Compound & Symmetry & Case & Functional & Defect formation enthalpy with the Fermi energy at midgap [eV] \\
\hline
disodium tetrasulfide (NaS$_{2}$) & I$\bar{4}$2d & interstitial H atom, at the chemical potential limit most favorable to the defect & r²SCAN with HSE06 band edges & 0.89 \\